Calculated properties

When the N_O defect in baddeleyite-type HfO2 (O site with 3 Hf ligands, mean bond length 2.08 Å, net spin moment 1 μB when the charge is 0 and 0 μB when it is -1, metastable geometry at charge -1) is calculated with HISS (remark: one charge is never the lowest (negative U); this method missed its lab check), the (-/0) charge transition level above the VBM is 2.86 eV and the (-/0) charge transition level below the CBM is 3.71 eV.
We ran r2SCAN+rVV10 on one aluminum atom on an unsupported 1T-HfSe2 monolayer with two selenium vacancies, one on each side, at the closest possible distance (remark: this method missed its lab check; the empty opening is metastable) and found that its binding strength at the deepest site, measured from the isolated atom (positive if bound) is 3.03 eV, its transition-state energy for penetration relative to the free atom is -2.47 eV, its E_f at the lowest-energy site (μ_Al = bulk Al) is 0.71 eV, its formation energy of the pass-through transition state, referenced to bulk Al is 1.27 eV, its energy of the most strongly bound site measured from the adatom state on the pristine sheet is -0.76 eV and its energy at the top of the pass-through path measured from the adatom state on the pristine monolayer is -0.20 eV.
We ran PBEsol ΔSCF on r2SCAN+rVV10 geometries on a surface Rh atom (bonded to H and 9 Rh, and to C of the adsorbate; 0.1 Å above the adsorbate-free surface's top heavy atom) beside reacted ZnEt2 (split into C2H5Zn (on Rh) and C2H5 (on Rh)) on clean (111) surface of rhodium (surface coverage 1.01 nm⁻²) (remark: its lab check passed, but had no case like this; other products may be lower) and found that its EB(Rh 3d5/2) (EF = 0, calibrated to one experimental line) is 306.99 eV and its Rh 3d5/2 binding energy shift relative to the substrate peak is -0.23 eV.
When dissociative ionization of gaseous W(CO)(PH3) to W(PH3)⁺ + CO + 2e⁻ by electron impact is calculated with PBE0-D3(BJ)//ωB97X-D3(BJ) (remark: not checked against measurements), the reaction threshold energy from thermochemistry at 0 K is 8.05 eV.
We ran HSE06 hybrid DFT on a vacant Si site near the SiO2/4H-SiC interface, SiO2 on both polar faces (3.2 Å from interface 1 toward the 4H-SiC bulk, Si face (0001) of 4H-SiC in contact with SiO2, C-coordinated site, CN = 4) (remark: one site in one model; one charge is only metastable; this method missed its lab check) and found that its thermodynamic charge-state transition energy (-3/-4) measured from the valence band top of 4H-SiC is 3.25 eV, its depth of the -3/-4 charge transition level below the conduction band edge of 4H-SiC is -0.12 eV, its trap energy ET − EV for the -3/-4 transition, with respect to the a-SiO2 valence band is 5.38 eV and its (-3/-4) charge transition level below the CBM of amorphous SiO2 is 2.09 eV.
We ran r2SCAN+rVV10 on a surface C atom (bonded to 3 H, and to C of the adsorbate; 0.5 Å above the adsorbate-free surface's top heavy atom) beside reacted CO (turned into C2H3O (with CH3 from the slab, on Si)) on (101) surface of α-cristobalite SiO2 with Si-CH3 groups at a coverage of 4.9 nm⁻² (surface coverage 0.61 nm⁻²) (remark: other products may be lower) and found that its shortest C–H bond is 1.09 Å, its longest C–H bond length is 1.10 Å and its bond length from surface C to adsorbate C is 1.51 Å.
When pseudomorphic titanium on iridium (100) is calculated with DFT (PBEsol) (remark: the same calculation in r2SCAN+rVV10 missed its lab check on wetting), the formation energy per atom of monolayer 1 relative to the unstrained bulk metal (negative = wetting) is -1.10 eV, the layer 2 addition energy per atom, relative to the equilibrium bulk metal is -0.04 eV, the layer 3 addition energy per atom, relative to the equilibrium bulk metal is 0.00 eV, the energy per unit area to cover the bare substrate with one monolayer taken from the bulk metal is -2.40 J/m^2, the per-atom atomization energy of the first adsorbed monolayer, to free atoms and the bare substrate is 6.92 eV and the burial energy per atom of the first monolayer, below the substrate's top layer is -0.82 eV.
When the gas-phase oxidative addition Ni(PF3)3 + NH3 → NiH(NH2)(PF3)3 is calculated with PW6B95-D3(BJ)//ωB97X-D3(BJ) (remark: the same calculation in ωB97M-V missed its lab check on activation energies), the transition-state enthalpy relative to the separated reactants at 298 K for the triplet pathway is 257.8 kJ/mol.
When a free-standing 0.71 nm thick (100) film of CoAl [Pm-3m] (5 atomic layers, both faces Al-terminated) is calculated with RPBE on rescaled PBEsol geometries, the Fermi-level DOS per atom is 0.544 states/(eV atom).
When O3 adsorbed on hydroxylated α-Al2O3(0001) with 15.3 × 10¹⁴ bridging OH per cm² (molecular adsorption, coverage 0.73 nm⁻²) is calculated with r2SCAN+rVV10 (remark: the gap nearly closes, so it's sensitive to the cell and method), the shortest H-bond distance r(H···O), surface-donated is 2.11 Å and the maximum change in O–O bond length upon adsorption is 0.012 Å.
We ran optB88-vdW//rev-vdW-DF2 on Al(CH3)3* → Al(CH3)2* + CH3* on Cu(111) (remark: the same calculation in rev-vdW-DF2 missed its lab check; only an estimate, as no saddle converged) and found that its ETS − EIS, with the adsorbed reactant as initial state is 0.30 eV and its ETS − E(gas-phase reactant) is -0.56 eV.
We ran ωB97X-D3(BJ) on gaseous CrO2F2⁺ (doublet, cation of: difluorodioxochromium) and found that its Hirshfeld charge on Cr is 1.07 e, its per-atom O Hirshfeld charge is 0.04 e, its per-atom F Hirshfeld charge is -0.08 e, its spin population (Hirshfeld) of the chromium atom is -0.55, its Hirshfeld spin population on each O atom is 0.80 and its Hirshfeld spin population on each F atom is -0.03.
We ran PBEsol + non-self-consistent spin-orbit coupling on rescaled r2SCAN geometries on an isolated [010] wire in vacuum, 0.57 nm in diameter, of PtSi [Pnma] (6 atoms/cell, cell formula Pt3Si3) (remark: run without spin, though it may be magnetic) and found that its Fermi-level DOS per atom is 0.842 states/(eV atom).
We ran DFT (PBEsol) on 1T-TiSe2 (cell and coordinates from the r²SCAN meta-GGA) (remark: without dispersion, so weakly bound layers or chains may lie too far apart; it has a gap, or nearly one, in some functional, so may be no metal; the lattice has imaginary phonons at 295 K in one or more functionals) and found that its resistivity–mean free path product for transport along a, constant-λ approximation is 38.0 ×10⁻¹⁶ Ω m², its ρ₀λ product along c (constant mean free path approximation) is 227 ×10⁻¹⁶ Ω m² and its ρ×λ figure of merit (constant mean free path, from the isotropic average of the conductivity tensor) is 52.6 ×10⁻¹⁶ Ω m².
We ran RPBE on MnP-type NiSi with Si substituted on Ni sites at the (111) twin boundary (antisite coverage of 1 atom per 1.14 nm²) (remark: not checked against measurements) and found that its minimum segregation energy over all sites, relative to a substitutional site in bulk NiSi (negative if bound) is -1.17 eV.
When the reaction SiH3Cl(g) → SiH2Cl* + H* (dissociative adsorption; SiH2Cl goes to the Ge atom and H to the Si atom) at the two atoms of one dimer (bare Si and bare Ge) on clean Si(001)-2×1 (2.36 nm² cell) is calculated with r2SCAN+rVV10, the zero-point energy correction to the activation energy from the adsorbed state is -0.03 eV, the zero-point energy correction to the transition-state energy relative to the separated reactants is 0.00 eV, the ZPE(adsorbed state before reaction) − ZPE(separated reactants) is 0.02 eV and the ZPE contribution to the overall reaction energy, from the separated reactants to the product is 0.04 eV.